When a 2D sheet of ordered PbSe0.5Te0.5 is calculated with r2SCAN, the calculated band gap is 1.14 eV.

When ZrNbSi2P2 in P4mm is calculated with WC, the calculated band gap is 0.00 eV.